Calculations on [Mn(HO2)(H2O)5]+ in aqueous media (octahedral, sextet, ligand bound by 1 O, protonated at O; ligand, in any protonation state: peroxide) with ωB97M-V/SMD//B3LYP-D4 with no outer waters yield a HOMO energy of -8.532 eV, a LUMO energy (may be a diffuse state) of 0.442 eV, a continuum solvation energy of -368.1 kJ/mol and a dipole moment (about the center of mass) of 11.21 D.
With ωB97M-V/SMD//B3LYP-D4 with no outer waters, we obtain for the neutral complex [Cu(C3H2O4)(H2O)3] in water (square pyramidal, doublet, ligand bound by 2 carboxyl O; ligand, in any protonation state: malonate) a HOMO energy of -9.887 eV, a LUMO energy (may be a diffuse state) of -0.544 eV, a continuum solvation energy of -243.0 kJ/mol and a dipole moment of 20.93 D.
With ωB97M-V/SMD//B3LYP-D4 with no outer waters, we obtain for [Ti(H3SiO4)(OH)(H2O)4]²⁺(aq) (octahedral, singlet, ligand bound by 1 O, protonated at O ×3; ligand, in any protonation state: silicate) a HOMO energy of -11.801 eV, a LUMO energy (may be a diffuse state) of -0.719 eV, a continuum solvation energy of -972.8 kJ/mol and a dipole moment (about the center of mass) of 22.02 D.
Calculations on [Si(C6H4O2)3]2- in aqueous media (octahedral, singlet, ligand bound by 6 phenolic O; ligand, in any protonation state: catecholate) with ωB97M-V/SMD//B3LYP-D4 with no outer waters yield a HOMO energy of -7.431 eV, a LUMO energy (may be a diffuse state) of 1.044 eV, a continuum solvation energy of -678.0 kJ/mol and a dipole moment (about the center of mass) of 0.09 D.
With ωB97M-V/SMD//B3LYP-D4 with no outer waters, we obtain for aqueous [Ru(NO3)3(H2O)3] (octahedral, doublet, ligand bound by 3 O; ligand, in any protonation state: nitrate) a HOMO energy of -10.199 eV, a LUMO energy (may be a diffuse state) of -1.708 eV, a continuum solvation energy of -129.0 kJ/mol and a dipole moment of 12.46 D.
With ωB97M-V/SMD//B3LYP-D4 with no outer waters, we obtain for Ag(CN)4³⁻ (aq) (tetrahedral, singlet, ligand bound by 4 C; ligand, in any protonation state: cyanide) a HOMO energy of -8.726 eV, a LUMO energy (may be a diffuse state) of 1.588 eV, a continuum solvation energy of -1464.5 kJ/mol and a dipole moment (about the center of mass) of 0.07 D.
With ωB97M-V/SMD//B3LYP-D4 with no outer waters, we obtain for [Fe(C2H4NO2)(OH)(H2O)3]+ in aqueous media (octahedral, sextet, ligand bound by 1 amine N and 1 carboxyl O; ligand, in any protonation state: glycinate) a HOMO energy of -10.014 eV, a LUMO energy (may be a diffuse state) of -1.078 eV, a continuum solvation energy of -381.7 kJ/mol and a dipole moment (about the center of mass) of 10.82 D.
With ωB97M-V/SMD//B3LYP-D4 with no outer waters, we obtain for the neutral complex [Ni(C3H2O4)(H2O)4] in water (octahedral, triplet, ligand bound by 2 carboxyl O; ligand, in any protonation state: malonate) a HOMO energy of -9.635 eV, a LUMO energy (may be a diffuse state) of 0.567 eV, a continuum solvation energy of -269.6 kJ/mol and a dipole moment of 20.13 D.